Calculated properties

DFT (r2SCAN) run on InGaZnO4 (amorphous), Zn atom (neighbours O at 1.95, 1.98 and 2.02 Å; nearest metal Ga at 2.79 Å; 3.61 Å from the defect) at an O vacancy (charge +1; the missing O was bonded to 2 Ga and 1 Zn; nearest metals Ga at 2.3 Å, Zn at 2.7 Å, Ga at 3.2 Å, Ga at 3.3 Å and Zn at 3.5 Å) (remark: a learned potential made the glass; this form is never the stable one in HSE06) finished: N_s↑ − N_s↓ in the atom's PAW sphere = 0.045 electrons, atomic p spin population (PAW sphere) = 0.048 electrons, on-site d spin population (PAW sphere) = 0.009 electrons